1. Hf3SnS8, sheet: SevenNet-l3i5 (machine-learned potential) E_form -1.3 eV/atom
2. NbWMo2Ge8 (space group Pmmm, no. 47), +2% uniaxial strain along [100]: DFT-PBE V/N 16 A^3/atom
3. KF (space group Fm-3m, no. 225), +2% uniaxial strain along [001]: DFT-PBEsol D_calc 2.544 g cm⁻³, mean nearest-neighbour distance 2.646 Å, minimum first-shell coordination distance d_min of K 2.646 Å, maximum first-shell bond length around potassium 2.708 Å, average transverse strain -0.332 % [experiment: unstrained KF (halite type, Fm-3m): density 2.524 g/cm³ (X-ray density)]
4. Sr2BiNbO6 (space group P4/mmm, no. 123): DFT-PBE D_calc 6.105 g cm⁻³, mean nearest-neighbour distance 2.246 Å, a 4.280 Å, c-axis lattice parameter 8.512 Å, ⟨dNN⟩ (Sr site, 12-fold coordination) 3.023 Å
5. LaAlO3 (space group Imma, no. 74), +1.2% biaxial strain in the (001) plane: DFT-PBEsol (remark: doubtful) hole effective mass (harmonic mean over directions) 1.544 m_e
6. hcp Hf (space group P63/mmc, no. 194), +1.5% biaxial strain in the (10-10) plane: PET-OMAD-S (machine-learned potential) energy relative to the unstrained structure 5.002 meV atom⁻¹, mean in-plane stress σ∥ (positive = tensile) 2.266 GPa
7. Sc2GaN3 (space group Immm, no. 71), on the lattice of Sc2AlN3: DFT-PBE calculated energy band gap 0.8 eV
8. CoPt (space group Pm-3m): r2SCAN+rVV10 total magnetic moment per atom 1.2 μB/atom [experiment: CoPt (CuAu type, P4/mmm): saturation moment per atom 1 μB (0 K, ordered state)]